DFT results

Formula	Symmetry	System	Theory	Mean distance to the nearest neighbour [Å]	Distance between the film's outermost nuclei [Å]	Shortest distance between two atoms [Å]
Ru3Co	P63/mmc	(0001) surface, 8.3 Å film	PBEsol	2.511	6.162	2.476